* Pt7In (Fm-3m), on the lattice of Hg7In: r2SCAN mean nearest-neighbour (NN) spacing 3.353 Å, ⟨d_NN⟩ (Pt site, 12-fold coordination) 3.353 Å
* Sc2Cr2CSi2 (C2/m, monoclinic), +3% uniaxial strain along [001], other dimensions held: r2SCAN mean nearest-neighbour (NN) spacing 2.170 Å, shortest Cr–neighbor distance in the first coordination shell 1.883 Å, largest Cr–ligand distance in the first coordination shell 1.883 Å
* ilmenite-type zinc metagermanate (R-3, rhombohedral), -2.25% biaxial strain in the (11-20) plane, other dimensions held: r2SCAN mean nearest-neighbour (NN) spacing 1.873 Å, shortest O–neighbor distance in the first coordination shell 1.845 Å, largest O–ligand distance in the first coordination shell 1.978 Å
* Nb3Ni4 (I4/mmm, tetragonal), on the lattice of Nb3Pt4: r2SCAN mean nearest-neighbour (NN) spacing 2.700 Å, mean radius of the first coordination shell around the nickel site 2.889 Å